Computed values

When monoclinic ordered Y2Fe2In0.5Ga0.5 (C2/m, No. 12) is calculated with HSE06, the bulk modulus is 86 GPa.